{"formula": "orthorhombic Nb-V-W compound NbV2W9", "sg": "No. 71", "xc": "GGA-PBEsol", "DOS within ~0.4 eV of EF [states/eV per atom]": 0.447, "arithmetic mean of the Voigt and Reuss shear moduli [GPa]": 129.9, "Hill-averaged Young's modulus [GPa]": 339.4, "ν (Hill average)": 0.306, "longitudinal wave velocity of the polycrystalline aggregate [km s⁻¹]": 5.280, "polycrystalline shear wave velocity [km s⁻¹]": 2.792}